Computed values

1. CaNiBN (P4/nmm): DFT (LDA) average volume per atom 11.1 Å³/atom